Calculated properties

Q: What does r2SCAN give for Cm3SbO7 [Cmcm]?
A: The electron effective mass along b is 0.44 mₑ, the c-axis electron effective mass is 0.46 mₑ and the electron effective mass m_e* along the a direction is 0.46 mₑ.

Task: estimate the r²SCAN+rVV10 result for TlBrF [Pm].
Answer: n(F 2p) per atom summed over filled states 5.6 and normalized first moment of the occupied F 2p projected density of states about the VBM -3.08 eV

Q: What does r2SCAN give for UHO [F-43m]?
A: The N(E_F) with SOC is 0.59 per eV per atom.

Q: What does r²SCAN+rVV10 give for PtLaBaTe3 [Cmcm]?
A: The N(E_F) with SOC is 0.50 per eV per atom.

Task: estimate the HSE06 result for AlFeCrV [F-43m].
Answer: theoretical electronic band gap 0.00 eV

Task: estimate the r²SCAN+rVV10 result for Np2MnTl2S6 [C2/m].
Answer: energy above the convex hull 56 meV atom⁻¹, E_coh 4.61 eV per atom, calculated density 6.35 g/cc and ΔH_f (incl. SOC) -1.266 eV per atom

Task: estimate the r2SCAN result for Mo3Ta2 [R-3m].
Answer: real part of the dielectric function at 633 nm 0.93 and imaginary permittivity ε″ at 633 nm 26

Task: estimate the r²SCAN+rVV10 result for Hf3CrSe8 [R-3m].
Answer: g(E_F) 0.35 per eV per atom